At the SevenNet-l3i5 (machine-learned potential) level, Al3RhRu2 (Cmmm, no. 65) (on the lattice of Ru2NiAl3) (remark: without LO-TO splitting) shows a highest phonon wavenumber at q = 0 (without LO–TO splitting) of 350 cm-1.
According to hybrid DFT (HSE06), HgAg2SiS4 (I-42m, no. 121) has a heat of formation of -0.44 eV per atom.
At the EAM (force field) level, AlAuTi (P-6m2, no. 187) (remark: doubtful: it relaxed to a cell whose proportions differ from the given one's by over 8%) shows a volume of 18.0 Å³ per atom.
According to PBEsol+DMFT, Al4V2Y (I4/mmm, no. 139) has a largest lasting magnetic moment of any d shell in the paramagnetic regime of 0.398 Bohr magnetons, a largest instantaneous d-shell magnetic moment of 1.987 Bohr magnetons and a quasiparticle mass enhancement of 1.343.
At the DFT (r2SCAN) level, CuAu (P-6m2, no. 187) shows a ρλ perpendicular to the c-axis of 8.160 10⁻¹⁶ Ω m² and a ρ × λ parallel to the c axis of 8.297 10⁻¹⁶ Ω m².
At the DFT (r2SCAN) level, MoZnSrBaO6 (F-43m, no. 216) shows a CBM effective mass of 1.57 mₑ.
According to PET-OMAD-S+D3(BJ) (machine-learned potential), AlGaMgS3Te (P1, no. 1) has an arithmetic mean of the Voigt and Reuss shear moduli of 20.15 GPa, a VRH Young's modulus of 52.02 GPa, an ω_max(Γ) of the simulation cell of 434.3 cm-1, a ν (Hill average) of 0.291, a longitudinal wave velocity of the polycrystalline aggregate of 4.386 km s⁻¹ and a transverse acoustic velocity v_T in polycrystalline form of 2.381 km s⁻¹.
At the N12 level, NaBiS2 (sodium bismuth sulfide) (I41/amd, no. 141) shows a lowest q = 0 optical phonon frequency ν_opt (minus sign if imaginary) of 52.95 cm-1.
According to HISS, Pb3SnGe2Si2 (C2, no. 5) has an electronic DOS in a window of about ±0.4 eV centered on the Fermi energy of 0.072 states/eV per atom.
At the MACE-MPA-0+D3(BJ) (machine-learned potential) level, Zr2Cd3Cs2S8 (P-1, no. 2) shows a heat of formation of -1.13 eV per atom.
At the MACE-MPA-0 (machine-learned potential) level, Mn3VNb2 (P4/mmm, no. 123) (+2% biaxial strain in the (110) plane) shows a volume of 13.9 Å³ per atom.
According to HSE06+D3, LaFClI (R3m, no. 160) (+0.75% biaxial strain in the (0001) plane) has a lowest q = 0 optical phonon frequency ν_opt (minus sign if imaginary) of 77.51 cm-1.
At the DFT (r2SCAN) level, Ti4As4Te3Se (C2, no. 5) shows a ρ of 6.680 g/cc, a mean NN distance of 2.677 Å, an a-axis lattice constant of 6.324 Å, a unit-cell parameter b of 12.72 Å, a c-axis lattice parameter of 6.326 Å and a conventional unit cell angle β of 111.4 deg.
At the DFT (r2SCAN) level, Si2GeSn (P3m1, no. 156) shows a volume of 24.2 Å³ per atom.
According to r2SCAN+D3(BJ)-ATM, Cs4BeSb2 (R-3m) has a theoretical band gap E_g of 1.48 eV.
According to vdW-DF3-opt1, Bi2Ir2SeS (P21, no. 4) has a formation energy referenced to the P213 phases of IrBiSe and IrBiS of 8.819 meV per atom.
According to RPA@r2SCAN, RhRbO2 (R-3m, no. 166) has a heat of formation of -1.20 eV per atom.
According to hybrid DFT (HSE06), BiNiLa (F-43m, no. 216) (+3.6% shear strain between [001] and [110]) (remark: without LO-TO splitting) has a highest phonon wavenumber at q = 0 (without LO–TO splitting) of 141 cm-1.
At the DFT (PBEsol) level, SnPt2MgSr (I-4m2, no. 119) (remark: without LO-TO splitting) shows a highest phonon wavenumber at q = 0 (without LO–TO splitting) of 264 cm-1.
According to SevenNet-0 (machine-learned potential), Al2Cd2ZnSe6 (P1, no. 1) has a heat of formation of -0.74 eV per atom.
At the DFT (PBEsol) level, Zr4RhGe (I422) shows a volume of 19.2 Å³ per atom.
At the vdW-DF3-opt1 level, SnNi4La (Cmmm, no. 65) shows a volume of 15.6 Å³ per atom.
According to MS-B86bl, NiAs-type SnPt (P63/mmc, no. 194) has an electronic DOS in a window of about ±0.4 eV centered on the Fermi energy of 0.366 states/eV per atom.
According to Stillinger-Weber (force field), Zn4CdS3Te2 (R3m, no. 160) (-0.75% biaxial strain in the (11-20) plane) has a strain energy of 1.244 meV per atom and an average in-plane stress (tensile positive) of -1.105 GPa.